{"compound": "V_Si near the SiO2/Si0.75Ge0.25(110) interface (Si0.75Ge0.25 pseudomorphic to Si)", "system": "4.7 Å into the Si0.75Ge0.25 from interface 1, at a site bonded to 1 Ge + 3 Si", "method": "r2SCAN", "remark": "one site in one model; the same calculation in HSE06 missed its lab check", "Et − Ev (0/-1), Si0.75Ge0.25 [eV]": 0.39}
{"compound": "4H-SiC", "system": "complex formed by a substitutional magnesium impurity at the silicon site and a substitutional magnesium impurity at the silicon site (Mg(Si)–Mg(Si)), on the hexagonal site of Si and the quasi-cubic site of Si, net spin 5 μB at charge +1 and 4 μB at charge 0, in a metastable form at charge 0", "method": "DD-r²SCAN", "remark": "the spin is unsure; such values missed their lab check", "E_rel (q = +1, from the q = 0 geometry) [eV]": 0.29, "Huang–Rhys factor for lattice relaxation after the charge-state change 0 → +1, evaluated in charge state +1": 4.1, "effective harmonic phonon energy of the q = +1 potential energy curve in the +1/0 configuration coordinate diagram [meV]": 58, "E_rel (q = 0, from the q = +1 geometry) [eV]": 0.29, "Huang–Rhys factor for lattice relaxation after the charge-state change +1 → 0, evaluated in charge state 0": 3.9, "effective harmonic phonon energy of the q = 0 potential energy curve in the +1/0 configuration coordinate diagram [meV]": 64}
{"compound": "intermediate in the aqueous cleavage of the Si-O bond of Si(CH=CH2)(CH3)2-OSiH3 (a cluster model of a silylated oxide or low-k film) by HF", "system": "3 further explicit waters, etchant at 1 mol/L, associative path; at this point: adduct", "method": "ωB97M-V/SMD//B3LYP-D4", "Wiberg bond index of the Si–O bond to the leaving group": 0.47, "IAO net charge q(Si) of the central atom [e]": 1.51, "partial charge on the leaving oxygen from intrinsic atomic orbital analysis [e]": -1.01, "Wiberg bond index of the newly formed Si–F bond": 0.32}
{"compound": "monoclinic HfO2(-111) hydroxylated to 2.3 bridged and 2.3 terminal OH groups/nm²", "system": "surface Hf atom (bonded to 6 O, and to N of the adsorbate; 1.5 Å below the adsorbate-free surface's top heavy atom) beside intact adsorbed HNEt2, coverage 0.76 per nm²", "method": "HSE06 ΔSCF on r²SCAN+rVV10 geometries", "remark": "its lab check passed, but had no case like this; less sure for a transition metal in a compound", "XPS chemical shift of Hf 4f7/2 from the substrate component [eV]": 0.19}
{"compound": "free-standing (-111) slab of monoclinic (P21/c) Hf0.5Zr0.5O2 with 6 cation layers", "system": "Hf and Zr in alternate planes, bare, doped with 2 Nd for Hf and 1 O vacancy per 44 Å² cell, dopants in the middle layers", "method": "r²SCAN+rVV10", "remark": "not checked against measurements", "effective coordination number averaged over Nd sites": 7.25, "⟨d_bond⟩ of Nd [Å]": 2.388, "⟨q_Bader⟩ of Nd [e]": 2.17, "nearest-neighbor Nd–Nd distance [Å]": 3.83, "minimum distance r_min from Nd to the O vacancy site [Å]": 1.95, "avg. bond-vector change (far from dopants) [Å]": 0.11}
{"compound": "α-AlF3(01-12) at its sixfold site", "system": "reaction Al* + en(g) → Al(en)* (en = ethylenediamine) at a top Al atom (originally bonded to 6 F), 1.92 nm² cell", "method": "ωB97M-V//r²SCAN+rVV10", "remark": "not checked against measurements", "ligand uptake energy (negative = exothermic) [eV]": -3.91}
{"compound": "rock salt AlN with Si on 2.08% of the cation sites and C on 2.08% of the anion sites", "system": "stress-free, one quasi-random Al47SiCN47 cell", "method": "r²SCAN+rVV10", "effective coordination number of Al": 6.0, "mean bond length of aluminum atoms [Å]": 2.019, "effective coordination number of Si": 5.9, "mean bond length of silicon atoms [Å]": 1.959, "effective coordination number of N": 6.0, "mean bond length of nitrogen atoms [Å]": 2.018}
{"compound": "O/Ru(0001) at θ = 1/4 ML, hcp hollow sites, (2×2)", "system": "band of the antisymmetric Pt-C stretch of CH3 bonded to Pt (mixed with the skeletal bend at CH bonded to two C and Pt; 3 modes per cell) at the reacting site after the step Pt(MeCp)Me3 → C9H15Pt* + H* (Pt(MeCp)Me3 dissociates at a C-H bond of the ring's methyl), 1.0 nm² cell", "method": "r²SCAN+rVV10", "remark": "the product may have lower forms", "average length of the stretching bonds [Å]": 2.053, "Cartesian force constant of the bonded pair projected onto the bond axis [eV/Å²]": 10.5, "weight of the assigned motion in the band [%]": 60}
{"compound": "the reaction AlHI* → AlI* + H* on Al-terminated γ-TiAl(110)", "method": "rev-vdW-DF2", "remark": "this method missed its lab check; no saddle, as the path falls straight to the products", "barrier along the proposed path, relative to the adsorbed reactant [eV]": 0.11}
{"compound": "O vacancy near the a-Al2O3/c-In2O3(001) (bixbyite) interface", "system": "2.5 Å into the bixbyite In2O3 from interface 2, at a site bonded to 4 In", "method": "HSE06", "remark": "one site in one model; one charge is only metastable; this method missed its lab check", "+2/+1 transition level above the VBM of bixbyite In2O3 [eV]": 2.74, "transition level below conduction band of bixbyite In2O3 (+2/+1) [eV]": -0.14, "trap energy ET − EV for the +2/+1 transition, with respect to the a-Al2O3 valence band [eV]": 2.30, "thermodynamic transition level (+2/+1), energy below the conduction band minimum of amorphous Al2O3 [eV]": 3.14, "+1/0 transition level above the VBM of bixbyite In2O3 [eV]": 2.80, "transition level below conduction band of bixbyite In2O3 (+1/0) [eV]": -0.20}
{"compound": "S on the Si site at the tetragonal MoSi2(110)/Ru(0001) coincidence interface", "system": "substituting for Si 1.3 Å from the interface plane, one solute atom per 1.24 nm², matched at 7:19 surface cells, rotated by 4.2°, Ru strained by 1.6% and 1.3%", "method": "r2SCAN", "remark": "not checked against measurements; an idealized interface, with no sites tried inside the Ru", "energy of the segregated solute minus that of the solute on a substitutional site in bulk MoSi2 [eV]": -1.21}
{"compound": "amorphous indium zinc oxide with an atomic In:Zn ratio of 1:1", "system": "O atom (bonded to 3 In and 1 Zn; to 4 In and 1 Zn without the defect; 3.37 Å from the defect) at an O vacancy (charge +2; the missing O was bonded to 3 In and 1 Zn; nearest metals In at 2.0 Å, Zn at 2.2 Å, In at 2.4 Å, In at 2.5 Å and In at 3.5 Å)", "method": "LAK on r²SCAN geometries", "remark": "such values missed their lab check; a learned potential made the glass", "¹⁷O quadrupolar coupling constant C_Q [MHz]": -2.29}
{"compound": "amorphous Si2N2O with 1.7 NH2, 3.4 OH and 3.4 NH per nm², after replacing 3.4 OH per nm² by Br", "system": "1.18 nm² cell", "method": "r²SCAN+rVV10", "remark": "one patch of a glass that a learned potential made; the starting surface has a lower form", "average Bader charge on added Br atoms coordinated to 1 Si [e]": -0.74, "⟨d(Br–Si)⟩ for added Br bonded to 1 Si [Å]": 2.227}
{"compound": "Re_Cu in a-Cu50Ta50", "system": "mean over sites", "method": "PBEsol on r²SCAN geometries", "remark": "not checked against measurements; a learned potential made the glass; only 2 sites gave a value", "substitutional defect formation energy (bulk Re and bulk Cu reservoirs) [eV]": -0.01}
{"compound": "isolated Fe adatom at the B-type step (triangular microfacet) on Rh(111)", "method": "transition-state theory on r²SCAN+rVV10 with PBEsol's prefactor", "remark": "this method missed its lab check on barriers; the slab's magnetism may be an artefact", "hop frequency per pathway along the bottom of the step at 25 °C [s⁻¹]": 54000, "hop frequency per pathway along the bottom of the step at 100 °C [s⁻¹]": 1.8e+06, "hop frequency per pathway along the bottom of the step at 250 °C [s⁻¹]": 1e+08, "hop frequency per pathway along the bottom of the step at 400 °C [s⁻¹]": 9.7e+08}
{"compound": "hydroxylated ZnO(10-10) surface of wurtzite with 3.0 terminal OH, 3.0 bridging OH and 3.0 H2O molecules per nm²", "system": "C atom (in C3H9Si; bonded to 3 H and Si; one of 3 alike) of reacted SiMe3Cl (split into C3H10OSi (with OH from the slab, with no bond to the surface) and Cl (on Zn)), coverage 0.75 per nm²", "method": "r²SCAN ΔSCF on r²SCAN+rVV10 geometries", "remark": "its lab check passed, but had no case like this; other products may be lower", "BE(C 1s) relative to E_vac of the surface prior to adsorption (single-line experimental calibration) [eV]": 288.86}
{"compound": "interstitial O atom near the interface of Al2SiO5 with GaN(0001)", "system": "4.6 Å into the amorphous Al2SiO5 from interface 2, the N face, (000-1), of GaN against Al2SiO5, bonded to 2 Al + 1 O at charge 0, bonded to 2 Al at charge -2", "method": "HSE06", "remark": "one site in one model; a metastable level; its depth differs with its charge; this method missed its lab check", "Et − Ev (0/-1), GaN [eV]": 1.52, "E_CBM(GaN) − ε(0/-1) [eV]": 1.69, "trap energy ET − EV for the 0/-1 transition, with respect to the a-Al2SiO5 valence band [eV]": 2.40, "thermodynamic transition level (0/-1), energy below the conduction band minimum of amorphous Al2SiO5 [eV]": 3.31}
{"compound": "reaction Ni(EtCp)2* → Ni(EtCp)* + (EtCp)* on Ni/Si-terminated NiSi(111) precovered with 3.9 CH3 per nm²", "system": "1.54 nm² cell", "method": "harmonic transition-state theory on r²SCAN+rVV10//rev-vdW-DF2", "remark": "the same calculation in rev-vdW-DF2 missed its lab check on clean surfaces' barriers; a lower path may have been missed; DFT didn't follow the whole path; may be too fast, as any rise to the separated fragments isn't counted", "log10 of the forward rate constant in s⁻¹ at 200 °C": 2.6, "log10 of the forward rate constant in s⁻¹ at 300 °C": 4.4, "log10 of the forward rate constant in s⁻¹ at 400 °C": 5.6}
{"compound": "hexagonal La2O3", "space_group": "P-3m1", "system": "substitutional chromium impurity at the lanthanum site (Cr(La)), net spin 5 μB at charge -2 and 4 μB at charge -3", "method": "HSE06 + one-dimensional multiphonon theory", "remark": "one charge is never the lowest (negative U); the spin is unsure; it has rearranged away from the named sites; such values missed their lab check badly, and real capture can be far faster", "electron trapping cross-section at room temperature, direct multiphonon mechanism, trap charge -2 before capture [cm²]": 1e-17, "electron trapping cross-section at 150 K, direct multiphonon mechanism, trap charge -2 before capture [cm²]": 6.6e-19, "electron trapping cross-section at 450 K, direct multiphonon mechanism, trap charge -2 before capture [cm²]": 3.3e-17, "nonradiative electron capture coefficient at room temperature, direct multiphonon emission, for a center initially in charge state -2 [cm³/s]": 1.1e-10, "Ea of the electron capture cross section around 300 K, defect initially in charge state -2 [eV]": 0.09}
{"compound": "splitting of surface-bound Al(CH3)2Cl into adsorbed Al(CH3)2 and one chlorine adatom on the aluminum-terminated (110) face of Al3Ta precovered with 8.6 carbon atoms per square nanometer", "system": "1.4 nm² cell", "method": "rev-vdW-DF2", "remark": "this method puts whole depositions too far uphill; the surface itself rearranges; an adsorbed state may be short-lived; it may split as it lands; the layer rearranges into a higher form than its reference, and a lower one may exist; the layer rearranges into a lower form than its reference; the layer has a lower arrangement that the search missed; may include a further rebuilding of the surface", "reaction energy at infinite separation of the adsorbed species [eV]": -0.66}
{"compound": "interstitial O near the interface of Hf0.5Zr0.5O2/SiO2 on Si(001)", "system": "0.9 Å into the amorphous SiO2 from interface 1, the upper (001) face of Si against SiO2, bonded to 2 Si at charge +1, bonded to 2 Si at charge -2", "method": "TASK", "remark": "one site in one model; one charge is only metastable; its rebonding leaves an atom further out short of a bond; the defect moves or rebonds away from this site; not converged with the cell's size; the same calculation in HSE06 missed its lab check", "thermodynamic transition level ε(+1/0) relative to the Si valence band maximum [eV]": -0.15}
{"compound": "isolated Rh atom dissolved in a-SiOC (9% C, no H)", "system": "charge +1, mean over cells", "method": "r2SCAN", "remark": "the glass is a bond-switching model", "Bader atomic charge of Rh at the TS of the hop [e]": 0.22, "saddle-point net spin moment for migration [μ_B]": 0.7, "distance from Rh to its nearest atom at the transition state of migration [Å]": 2.09, "E_strain(TS) of the amorphous host, migration [eV]": 2.54}
{"compound": "reaction Zr(CH3O)(MeCp)* → Zr(MeCp)* + CH3O* on Al-terminated D023-ZrAl3(110)", "method": "harmonic transition-state theory on RPBE//rev-vdW-DF2", "log10 of the forward rate constant in s⁻¹ at 200 °C": 5.1, "log10 of the forward rate constant in s⁻¹ at 300 °C": 6.5, "log10 of the forward rate constant in s⁻¹ at 400 °C": 7.5, "log10 of the reverse rate constant in s⁻¹ at 300 °C, per site at unit coverages": 3.6}
{"compound": "α-cristobalite SiO2(101) with 2.4 OSiMe3 and 2.4 OH per nm²", "system": "etch step (*O)Si(CH3)3 + HF(g) + NH3(g) → *OH + NH3(g) + SiF(CH3)3(g) (HF breaking the last Si-O back bond, with NH3 as the proton's relay), 1.63 nm² cell", "method": "RPBE//r²SCAN+rVV10", "remark": "r2SCAN+rVV10 missed its lab check on barriers", "E(TS) − E(adsorbed state) [eV]": 1.19, "transition-state energy relative to the separated reactants [eV]": 0.67, "reverse barrier from the adsorbed products [eV]": 2.25, "highest overall barrier between any state and a later state, with the desorption step counted [eV]": 1.19}
{"compound": "bare r-TiO2(110) (rutile phase)", "system": "Mo atom (in F4Mo; bonded to 4 F, and to 2 O of the surface) of reacted MoF6 (split into F4MoO (with O from the slab, on O and Ti) and 2 × F (on Ti)), coverage 0.87 per nm²", "method": "PBEsol ΔSCF on r²SCAN+rVV10 geometries", "remark": "not checked against measurements; other products may be lower; less sure, as electrons probably drifted into a level that the hole pulls down; less sure for a transition metal in a compound", "Mo 3d5/2 core-level shift with respect to Mo bound to 6 F atoms in gaseous MoF6 [eV]": -4.49}
{"compound": "short-circuited TiN(111)/wz-Al0.67Sc0.33N(0001)/TiN(111) heterostructure with each electrode terminated by its Ti plane", "system": "8 cation planes thick, ordered alloy with zigzag chains of the rarer cation, rock-salt TiN strained to fit the film, abrupt single-domain model, with Ta in place of the metal of the electrode's first plane at its top interface, polarized away from the top interface", "method": "TASK on r²SCAN+rVV10 geometries", "remark": "not checked against measurements; the electrode is strained by up to 5.6%; an electrode reconstructed", "shift in the top-interface electron SBH from the unmodified interface's [eV]": 0.01}
{"compound": "a-SiC:H (42 at.% H, Si40C44H60)", "system": "reaction Si-Si + H2S → Si-SH + H-Si of one molecule with one Si-Si bond, at one 2.21 Å bond picked for a low transition state, with the attacked Si bonded to 1 H, 2 C and 1 Si, and the leaving Si to 3 C and 1 Si at angles of 88°, 100° and 115° to the bond, in the product", "method": "r²SCAN+rVV10", "remark": "the glass is a bond-switching model; other bonds change too; the attacked bond doesn't fully break", "Bader effective charge of the Si being attacked [e]": 2.58, "Bader charge on the leaving Si atom [e]": 2.69, "Bader charge of the molecule-derived S [e]": -0.57, "Bader charge on the transferred H atom [e]": -0.79}
{"compound": "Ta(CH3O)2N* + CH3OH* formation from Ta(CH3OH)(CH3O)2N* on the (10-11) plane of ε-TaN with a terminating N layer", "method": "rev-vdW-DF2", "remark": "this method missed its lab check; the barrier may be too low, as DFT didn't follow the whole path", "barrier height from the adsorbed reactant to the transition state [eV]": 0.29}
{"compound": "clean InP(110) surface", "system": "Cl atom (bonded to P and In of the surface) of reacted ClF3 (split into Cl (on In and P), 2 × F (on In) and F (on P)), coverage 0.68 per nm²", "method": "r²SCAN on r²SCAN+rVV10 geometries", "remark": "other products may be lower", "ground-state partial charge on Cl from Bader analysis [e]": -0.55, "Bader charge of Cl with the core hole (hole charge included) [e]": 0.05, "number of electrons gained by the adsorbate on core-hole formation from Bader analysis, which overestimates the charge transfer": 0.37}
{"compound": "CuI", "space_group": "F-43m", "system": "in shear on (111) along [1-10], other stresses relaxed", "method": "HSE06 on r²SCAN geometries", "remark": "the same calculation in r2SCAN missed its lab check; another distortion may set in much earlier", "ideal shear strength τ_max (estimated at the strain where the r2SCAN stress peaks) [GPa]": 2.54}
{"compound": "Ir(cyclo[CH2CH2CHCHCH2CHCHCH])(EtCp) adsorbed on Ir(100)", "method": "r²SCAN+rVV10//rev-vdW-DF2", "remark": "the same calculation in rev-vdW-DF2 missed its lab check; an adsorbate's ring lies on the surface, and has nearly left its metal", "E_form (ref. Ir(s), CH4(g), H2(g)) [eV]": 12.31}
{"compound": "Si vacancy near the interface of an Al2O3 layer on 4H-SiC(0001)", "system": "5.9 Å into the 4H-SiC from interface 1, the Si face, (0001), of 4H-SiC against Al2O3, at a site bonded to 4 C", "method": "HISS", "remark": "one site in one model; the defect moves or rebonds away from this site; the same calculation in HSE06 missed its lab check", "position of the +2/+1 charge transition level relative to the valence-band maximum of 4H-SiC [eV]": 1.56, "position of the +1/0 charge transition level relative to the valence-band maximum of 4H-SiC [eV]": 2.41, "position of the 0/-1 charge transition level relative to the valence-band maximum of 4H-SiC [eV]": 1.99}